Simulation summary

Formula & Space group & System & Theory & Remark & Work function [eV] \\
\hline
ordered In0.6Ga0.4As0.6Sb0.4 & No. 44 & (010) surface plane, slab thickness = 6.5 Å & r2SCAN+D3(BJ) & doubtful & 4.55 \\